1T-vanadium disulfide, Ta_{V}, 1 in 9 by r2SCAN+D3(BJ) => lattice parameter along the a axis 3.285 angstrom, lattice constant c 5.708 angstrom, average distance from the impurity site to the 6 nearest atoms 2.419 angstrom, relative change in volume per atom 2.537 %